Computed values

Formula; Functional; Remark; Reaction energy relative to isolated adsorbed species, without coadsorbate interactions [eV]
*H2O + *F → *HF + *OH on Mo(110); RPBE//rev-vdW-DF2; not checked against measurements; 0.29
decomposition of adsorbed CHCHCHCCHCH to adsorbed CHCHCCH and adsorbed C2H2 on the Ru(10-11) surface; RPBE//rev-vdW-DF2; not checked against measurements; -0.30
reaction Ni(CH2CHCH2)(Cp)* → Ni(CH2CHCH2)* + (Cp)* on Al/Ni-terminated NiAl(110); RPBE//rev-vdW-DF2; this method puts whole depositions too far uphill; 0.00